When Ti on Pd's site in amorphous Pd80Si20 (mean over sites) is calculated with RPBE on r2SCAN geometries (remark: the same calculation in r2SCAN missed its lab check; a learned potential made the glass; sites were chosen for an easy hop of the host's atom), the ΔQ relative to Pd self-diffusion (ΔE_m − E_b, vacancy mechanism, E_b > 0 for attraction) is 0.18 eV.